{"compound": "reaction 3 Ir(CH2CHCH2)3(g) + 5 SiH3N(CH3)2(g) → Ir3Si5(s) + 32/3 CH3CHCH2(g) + 5 HCN(g) + 21/2 H2(g)", "method": "ωB97M(2) with measured sublimation enthalpies and rev-vdW-DF2's formation energy of the solid", "remark": "the same calculation in ωB97M-V missed its lab check", "enthalpy change of the reaction at 298 K [eV]": 0.78}
{"compound": "reaction Ir(Me-amd)(CO)2(g) → Ir(s) + CH3CHNCH3(g) + HCN(g) + 2 CO(g) + 1/2 H2(g)", "system": "Me-amd: N,N'-dimethylacetamidinate", "method": "ωB97M(2) with measured sublimation enthalpies", "remark": "the same calculation in ωB97M-V missed its lab check", "enthalpy change of the reaction at 298 K [eV]": 2.70}
{"compound": "reaction Rh(EtCp)(chd)(g) + 35/2 H2(g) → Rh(s) + 13 CH4(g)", "system": "chd: 1,3-cyclohexadiene", "method": "ωB97M(2) with measured sublimation enthalpies", "remark": "the same calculation in ωB97M-V missed its lab check", "enthalpy change of the reaction at 298 K [eV]": -12.22}
{"compound": "the reaction 2 RuH2(PF3)4(g) + Si3H8(g) → Ru2Si3(s) + 8 PF3(g) + 6 H2(g)", "method": "CCSD(T) with measured sublimation enthalpies and rev-vdW-DF2's formation energy of the solid", "enthalpy change of the reaction at 298 K [eV]": 0.48}
{"compound": "overall reaction Ni(PF3)4(g) + 6 SiH2I2(g) = NiSi2(s) + 4 SiHI3(g) + 4 PF3(g) + 4 H2(g)", "method": "ωB97M(2) with measured sublimation enthalpies and rev-vdW-DF2's formation energy of the solid", "remark": "the same calculation in ωB97M-V missed its lab check", "enthalpy change of the reaction at 298 K [eV]": 2.31}
{"compound": "the reaction MoO2F2(g) + 3/2 N2H4(g) → Mo(s) + 3/2 N2(g) + 2 H2O(g) + 2 HF(g)", "method": "ωB97M-V with measured sublimation enthalpies", "remark": "this method missed its lab check", "enthalpy change of the reaction at 298 K [eV]": -2.32}
{"compound": "reaction TiCpCl3(g) + 3 Al(CH3)3(g) + 9/2 H2(g) → TiAl(s) + AlCp(g) + AlCl3(g) + 9 CH4(g)", "method": "ωB97M-V with measured sublimation enthalpies and rev-vdW-DF2's formation energy of the solid", "remark": "this method missed its lab check", "enthalpy change of the reaction at 298 K [eV]": -4.44}
{"compound": "reaction Co(iPr-dad)2(g) + 2 SiH2Cl2(g) → CoSi2(s) + 2 CH3CH(CH3)NCCHNC(CH3)CH3(g) + 2 H2(g) + 4 HCl(g)", "system": "iPr-dad: 1,4-diisopropyl-1,4-diazabutadiene", "method": "ωB97M-V with measured sublimation enthalpies and rev-vdW-DF2's formation energy of the solid", "remark": "this method missed its lab check", "enthalpy change of the reaction at 298 K [eV]": 5.02}